Within rigid-ion Morse (force field), CaSrSc4O8 [P-31m] is found to have a lowest q = 0 optical phonon frequency ν_opt (minus sign if imaginary) of -124.3 cm-1.

Within DFT-LDA, pyrite-type PbO2 (+4.5% [001] uniaxial strain) is found to have an E_strain of 10.62 meV atom⁻¹ and a σ (uniaxial, tension positive) of 5.821 GPa.